DFT results

formula	symmetry	system	functional	remark	result
(001) CaSn$_2$Bi$_2$ surface	Cmcm, no. 63	film thickness 6.9 Å	SG4	-	density of states N(E) averaged over approximately E$_F$ ± 0.2 eV 0.633 states/eV per atom
(11$\bar{2}$0) Y$_2$PtTe surface	R$\bar{3}$m, no. 166	film thickness 10.2 Å	r²SCAN+SOC	-	density of states N(E) averaged over approximately E$_F$ ± 0.2 eV 0.521 states/eV per atom
(001) CaNi$_4$Ge$_6$ surface	I$\bar{4}$2m, no. 121	film thickness 13.1 Å	DFT-r2SCAN	-	density of states N(E) averaged over approximately E$_F$ ± 0.2 eV 0.399 states/eV per atom
(11$\bar{2}$0) LaPtPdIn surface	R3m, no. 160	film thickness 9.2 Å	r²SCAN+SOC	-	density of states N(E) averaged over approximately E$_F$ ± 0.2 eV 0.582 states/eV per atom
(100) Ru$_4$Rh$_5$ surface	I4/mmm, no. 139	film thickness 8.0 Å	DFT-PBEsol	-	density of states N(E) averaged over approximately E$_F$ ± 0.2 eV 1.288 states/eV per atom
(110) Mg$_3$RhCu$_2$ surface	P4/mmm, no. 123	film thickness 6.6 Å	HISS	doubtful	density of states N(E) averaged over approximately E$_F$ ± 0.2 eV 0.217 states/eV per atom
Sr2IrZn	R3m	-	r²SCAN+SOC	-	density of states N(E) averaged over approximately E$_F$ ± 0.2 eV 0.711 states/eV per atom; average electron speed at the Fermi level 4.008 10⁵ m/s
(10$\bar{1}$1) Mg$_6$PtAg$_2$ surface	P$\bar{3}$m1, no. 164	film thickness 14.7 Å	DFT-r2SCAN	-	density of states N(E) averaged over approximately E$_F$ ± 0.2 eV 0.380 states/eV per atom
MgAgCu	P4/nmm, no. 129	-	DFT-PBEsol	-	density of states N(E) averaged over approximately E$_F$ ± 0.2 eV 0.310 states/eV per atom; G$_H$ 42.64 GPa; Young's modulus (Voigt–Reuss–Hill average) 110.0 GPa; stiffness matrix element C11 125.9 GPa; stiffness matrix element C12 66.89 GPa; stiffness matrix element C13 75.37 GPa
(100) MnFe$_2$Ni$_3$ surface	P4/nmm, no. 129	film thickness 10.4 Å	DFT-HSE06	-	density of states N(E) averaged over approximately E$_F$ ± 0.2 eV 0.338 states/eV per atom; spin polarization near the Fermi level -21.02 %; largest local magnetic moment (spin contribution) 4.236 μB
(101) Sc$_5$PtAu$_4$ surface	P4/mmm, no. 123	film thickness 9.9 Å	HSE03	-	density of states N(E) averaged over approximately E$_F$ ± 0.2 eV 0.492 states/eV per atom
(001) W$_4$Mo$_3$ surface	C2/m, no. 12	film thickness 5.2 Å	BEEF-vdW	-	density of states N(E) averaged over approximately E$_F$ ± 0.2 eV 1.194 states/eV per atom
BaMnRhP2	I-4m2	-	DFT-HSE06	-	density of states N(E) averaged over approximately E$_F$ ± 0.2 eV 0.345 states/eV per atom
(100) Zr$_3$Se$_2$ surface	I4/mmm, no. 139	film thickness 5.5 Å	DFT-r2SCAN	doubtful	density of states N(E) averaged over approximately E$_F$ ± 0.2 eV 0.714 states/eV per atom
(101) BaLa$_2$O$_2$ surface	I4/mmm, no. 139	film thickness 4.1 Å	WC	-	density of states N(E) averaged over approximately E$_F$ ± 0.2 eV 0.641 states/eV per atom
Mg4FeRh5	P4/mmm	(101) surface, 12.0 Å film	DFT-PBEsol	-	density of states N(E) averaged over approximately E$_F$ ± 0.2 eV 0.632 states/eV per atom; largest local magnetic moment (spin contribution) 3.222 μB